Simulation summary

Task: estimate the HSE06 result for Mg replacing Zn complexed with S replacing O in B4 ZnO.
Answer: total magnetic moment in charge state +2 0 Bohr magnetons and total magnetic moment in charge state 0 0 Bohr magnetons

Task: estimate the HSE06 result for the Si vacancy in alpha-quartz SiO₂ (space group P3₂21, #154) (remark: v_Si(-4) may not be converged).
Answer: total magnetic moment in charge state -4 0 Bohr magnetons